DFT results

formula  symmetry  theory  result
NbScAs  #129  HSE06 hybrid DFT  DOS near EF (about ±0.2 eV) 0.361 states/eV per atom
ScY3C2Se2  #156  HSE06 hybrid DFT  calculated band-gap energy 0.4 eV